{"formula": "model SiOCH: methylated a-SiO2, 2.8 Si-CH3 nm⁻², 1.4 OH nm⁻²", "case": "reaction Ru(tmm)(CO)3 → Ru(tmm)(CO)2* + CO (Ru(tmm)(CO)3 = tricarbonyl(trimethylenemethane)ruthenium) at a full inhibitor layer of HCOOH (bound by HCOOH + OH* → CHO2* + H2O; 1.4 per nm²), less one molecule per cell,, 1.45 nm² slab cell, gas phase at 10 Pa", "xc": "transition-state theory on optB88-vdW//r²SCAN+rVV10", "remark": "not checked against measurements; one patch of a glass that a learned potential made; the slab may have a lower form; with estimated vibrations", "Arrhenius activation energy for desorption of the gaseous product at 250 °C [eV]": 0.28, "lg(k_des/s⁻¹) for gaseous product desorption, T = 250 °C": 11.3}
{"formula": "a-Si3N4 with 4.3 NH2/nm² and 4.3 NH/nm²", "case": "reaction N-H* + Ru(EtCp)(NC4H4) → N-Ru(EtCp)* + pyrrole (Ru(EtCp)(NC4H4) = (ethylcyclopentadienyl)(pyrrolyl)ruthenium), 1.16 nm² slab cell, gas phase at 10 Pa", "xc": "transition-state theory on optB88-vdW//r²SCAN+rVV10", "remark": "not checked against measurements; its edge-sharing tetrahedra may be unusually reactive; one patch of a glass that a learned potential made; the slab has a lower form", "Arrhenius activation energy for desorption of the gaseous product at 250 °C [eV]": 1.16, "lg(k_des/s⁻¹) for gaseous product desorption, T = 250 °C": 7.5}